DFT results

Compound  Space group  Case  Functional  Remark  Result
monoclinic InGaZnO₄  P2/m, no. 10  Oᵢ–Sn_Ga pair, Ga and Zn ordered in rows, charge 0, spin 1/2, about C1 symmetry, nucleus: In with 7 O at 2.17 to 2.38 Å, 2.38 Å from the atom with the most spin  PBEsol on HSE06 geometries  this charge is never the stable one  e²Qq/h of ¹¹⁵In 175 MHz; spin density integrated over the atom's Voronoi cell -0.002 electrons
c-In₂O₃  -  Oᵢ, charge +1, spin 1/2, about C1 symmetry, nucleus: In with 5 O at 2.07 to 2.20 Å, 2.92 Å from the atom with the most spin  HSE06  -  e²Qq/h of ¹¹⁵In -136 MHz; electric field gradient asymmetry parameter 0.83; spin density integrated over the atom's Voronoi cell 0.001 electrons; site-projected net spin of p character (PAW sphere) -0.001 electrons; d-projected spin magnetization within the atom's PAW sphere 0.002 electrons